formula	space group	case	method	κL along c at 300 K (r2SCAN-BTE) [W m⁻¹ K⁻¹]
Cu1 N2 P1	R-3m	temperature: 300	DFT-r2SCAN	127.06
Ga2 N4 Sn1 Zn1	I-42m	temperature: 300	DFT-r2SCAN	74.49